[PBEsol+U+V (U and V by linear response)] MnP2O5F2 (space group C2): PBEsol+U+V band gap = 4.73 eV